Simulation summary

| Crystal | System | Theory | Effective coordination number of Se | Mean bond length of Se [Å] |
|---|---|---|---|---|
| cubic zinc blende Zn₀.₆₇Mg₀.₃₃O with Se replacing 4.17% of the anions | stress-free, one quasi-random Zn32Mg16O46Se2 cell | r²SCAN+rVV10 | 4.0 | 2.348 |